First-principles data

crystal  symmetry  system  theory  remark  magnetization M [μB per atom]
CoSnO₃ (cobalt metastannate)  R-3, #148  -2% uniaxial strain along [0001]  r²SCAN  -  0.6
Mo₄CrMn₃  P4/mmm, #123  -  PBEsol  -  0.0
CoNi₂  Cmcm, #63  -  LDA (VWN)  -  1.0
AgNi₂VS₄  P-42m, #111  -  LDA  doubtful: the smearing may have much effect on the result  0.0